Simulation summary

Task: estimate the SevenNet-l3i5 (machine-learned potential) result for BaCaW2S6 (barium calcium tungsten sulfide) (P4/mmm, tetragonal).
Answer: E_f -0.8 eV per atom

Q: What does PBE give for Fe3Co intermetallic (Pm-3m, cubic) (on the lattice of Fe3Pt)?
A: The nearest-neighbor distance averaged over all atoms is 2.648 Å and the mean distance d_avg of the 12 nearest atoms from the Co site is 2.648 Å.

Task: estimate the PBEsol result for GaBNSb (Pmm2, orthorhombic) (on the lattice of AlBNSb).
Answer: density of states N(E) averaged over approximately E_F ± 0.2 eV 0.351 states/eV per atom and Fermi velocity averaged over the Fermi surface 6.491 10⁵ m/s

Q: What does r²SCAN give for ordered Cd0.25Zn0.75O (I-42m, tetragonal)?
A: The volumetric mass density is 6.003 g/cm3, the nearest-neighbor distance averaged over all atoms is 2.004 Å, the unit-cell parameter a is 4.710 Å and the mean distance d_avg of the 4 nearest atoms from the Cd site is 2.193 Å.

Q: What does PBEsol give for Ba3B6Ge2O16 (P-1, triclinic) (-2% biaxial strain in the (001) plane)?
A: The computed energy gap is 4.4 eV.

Task: estimate the PBE result for cubic barium titanate (at 4.5 GPa).
Answer: unit-cell parameter a 3.986 Å, volumetric mass density 6.116 g/cm3, nearest-neighbor distance averaged over all atoms 2.158 Å, shortest Ba–neighbor distance in the first coordination shell 2.818 Å, maximum distance from Ba to its first-shell neighbors 2.818 Å and relative change in volume ΔV/V_0 -2.564 %
In experiments on BaTiO3 (cubic, Pm-3m) at ambient pressure, a = 4.009 Å (cubic phase, stable above 130 C) and the density is 6.02 g/cm³.

Q: What does PBEsol give for Ir2PtPdSi4 (iridium platinum palladium silicide) (Pm, monoclinic) (-2.4% biaxial strain in the (001) plane)?
A: The maximum distance from Pt to its first-shell neighbors is 2.996 Å and the out-of-plane strain normal to (001) is 2.228 %.

Task: estimate the GFN1-xTB (tight binding) result for ordered Sn0.5Ge0.5 (Imm2, orthorhombic) (-2% uniaxial strain along [010]).
Answer: E(ε) − E(0) 2.050 meV/atom and σ_uniaxial (tensile > 0) -1.153 GPa